formula & case & method & remark & activation barrier from the separately adsorbed reactants [eV] & reverse activation barrier from the separately adsorbed products [eV] & energy of the transition state less that on the clean surface, both relative to the gas [eV] \\
\hline
elementary step H₂* + O* ⟶ OH* + H* on O-precovered Ru(0001) at 7.9 O per nm² & surface cell area 1.02 nm² & optB88-vdW//rev-vdW-DF2 & the same calculation in rev-vdW-DF2 missed its lab check on clean surfaces' barriers & 0.71 & 0.87 & 0.72 \\